- Ba₂CaPd₃O₆ (Fmmm), point defect v_Ba, site 8h at 0 0.23 0: r2SCAN with HSE06 band edges (remark: further charges may be stable) double acceptor level (-1/-2) above Ev 0.57 eV, double acceptor level (-1/-2) below Ec 2.50 eV